{"formula": "RuIr3", "sg": "C2/m, no. 12", "case": "Au dopant on an Ir site (site 3 of 3), 1 in 24", "xc": "PBEsol", "substitution energy E_sub [eV]": 1.29}
{"formula": "rocksalt PbTe", "case": "Zn dopant on a Pb site, 1 in 16", "xc": "LDA", "remark": "doubtful: it includes the strain energy of another functional's geometry", "substitution energy E_sub [eV]": 1.15}
{"formula": "Y8Sb3Te4S", "sg": "R-3m, no. 166", "case": "Mn dopant on a Sb site, 1 in 6", "xc": "MS0", "remark": "doubtful: it includes the strain energy of another functional's geometry", "substitution energy E_sub [eV]": 3.83}
{"formula": "Ba3Ga2Al3", "sg": "P6_3/mmc, no. 194", "case": "In dopant on a Ga site, 1 in 8", "xc": "HSE06", "substitution energy E_sub [eV]": 0.07}